Simulation summary

cubic CoCuAl in F-43m, point defect Zn_Cu, 1 of 8 replaced; r2SCAN (remark: doubtful); net spin magnetic moment per cell 12.78 μ_B
monoclinic Li3NbO4 in P2/c, point defect Zn_Li (site 2 of 3), 1 of 12 replaced; PBEsol (remark: doubtful: the moment doesn't fit the electron count, so bands are partly filled on this k-mesh); net spin magnetic moment per cell 0.769 μ_B; maximum spin magnetic moment on a single atom 0.256 μ_B
cassiterite (SnO2), point defect Ir_Sn, 1 of 8 replaced; BEEF-vdW; net spin magnetic moment per cell 1 μ_B; maximum spin magnetic moment on a single atom 0.644 μ_B
trigonal RbKSn2Bi2 in P3m1, neutral point defect V_Bi (site 1 of 2), 24-atom simulation cell; HSEsol (remark: doubtful); net spin magnetic moment per cell 0.998 μ_B
chalcopyrite CuGaS2 in I-42d, point defect Ru_Cu, 1 of 10 replaced; r2SCAN+D3(BJ)-ATM; net spin magnetic moment per cell 3 μ_B; maximum spin magnetic moment on a single atom 1.853 μ_B
Ga4Al3N5P2 in Cm, Hg substituting for Ga (site 3 of 4), 1 in 8; r2SCAN (remark: doubtful); net spin magnetic moment per cell 0.375 μ_B; maximum spin magnetic moment on a single atom 0.061 μ_B
tetragonal Li2BaGeO4 in I-42m, point defect Ga_Ge, with 12.5% gallium; rVV10; net spin magnetic moment per cell 1 μ_B; maximum spin magnetic moment on a single atom 0.130 μ_B
Y2ZnO4 in C2/m, Ga substituting for Zn, 1 in 4; r2SCAN+D3(BJ); net spin magnetic moment per cell 1 μ_B; maximum spin magnetic moment on a single atom 0.076 μ_B